Calculated properties

With PBEsol ΔSCF on r2SCAN+rVV10 geometries, we obtain for a Si atom (bonded to 3 N and C) of intact adsorbed SiMe(NMe2)3 on bare Cu(111) (coverage 1.14 per nm²) (remark: not checked against measurements; the hole is probably overscreened in this small cell) a core-level Si 2p3/2 binding-energy shift (relative to Si bonded to 3 N and C in gaseous SiMe(NMe2)3, after adding the adsorbate-free surface's work function) of 0.83 eV.
Calculations on interstitial hydrogen in amorphous indium silicon oxide (In:Si = 5:1) with HSE06 (remark: a learned potential made the glass; not checked against measurements; the RPA puts such levels lower in energy; some of its traps are shallow in r2SCAN, and may ionise in a larger cell) yield a standard deviation over samples of the transition level (+1/-1, between each charge's most stable site) of 0.10 eV.
With r2SCAN+rVV10//rev-vdW-DF2, we obtain for the fragmentation of adsorbed SiF3N(CH3)2 into N(CH3)2 and SiF3 adspecies on Si-terminated Mo5Si3(110) (remark: the same calculation in rev-vdW-DF2 missed its lab check; DFT didn't follow the whole path) an activation barrier from the adsorbed reactant of 0.30 eV and an energy of the transition state relative to the gas-phase reactant of -0.21 eV.
Calculations on an In atom (bonded to 6 O; 3.69 Å from the defect) at interstitial H (charge -1; as H on metal; nearest metals Ga at 1.6 Å, In at 1.9 Å, Ga at 2.9 Å, Ga at 3.3 Å and In at 3.6 Å) in amorphous InGaO_x (In/Ga = 1/2) with r²SCAN (remark: not checked against measurements; a learned potential made the glass; usually not the lowest form at this charge; without the cell's charged background, about 0.2 eV higher per unit of positive charge; with the core hole its sign may differ) yield an initial-state In 1s binding-energy shift (relative to its element's mean in the defect-free film) of 0.22 eV and an initial-state In 1s binding-energy shift (relative to the same atom without the defect) of 0.04 eV.
Calculations on La on Ca's site next to interstitial H in CaF2 in Fm-3m (charge 0, C4v symmetry, local vibrational mode: the 2nd highest of 2, 2-fold degenerate) with RPBE at r2SCAN's lattice yield a harmonic wavenumber of 946 cm-1.
With B3LYP-D4/C-PCM, we obtain for In–As bond cleavage in In(OH)2(H2O)-AsH2 (a cluster model of InAs) by OH⁻ in aqueous solution (etchant 1 mol dm⁻³, 1 additional explicit solvent water, hydrolytic cleavage) (remark: this method missed its lab check; the metal has fewer neighbors than in many solids, so may react far more easily than its film; the metal may hold too few waters; with so few waters the barrier may be far off; ωB97M-V's barriers on metals are below measured ones) a Gibbs energy rise at 25 °C (between the two points that set ωB97M-V's barrier) of 124.6 kJ/mol.
With HSE06, we obtain for interstitial hydrogen near the interfaces of a HfO2/SiO2 bilayer dielectric on Si(001) (2.0 Å into amorphous HfO2 from interface 3 (the second SiO2/HfO2 interface), bonded to 1 O at charge +1 and to 2 Hf at charge -1) (remark: one site in one model; its depth differs with its charge) a net spin moment (charge state -1) of 0.00 μB, a length of the H atom's shortest bond, to Hf (charge state -1) of 1.979 Å and an intrinsic atomic orbital (IAO) charge of the H atom (charge state -1) of -0.35 e.
With optB86b-vdW on r2SCAN geometries, we obtain for Fe diffusion by exchange with a vacancy in C1 Hf1 in #225 (Hf-site substitutional–vacancy pair, vacancy also on the Hf site) a magnetic moment of Fe (at the transition state) of 1.44 μB.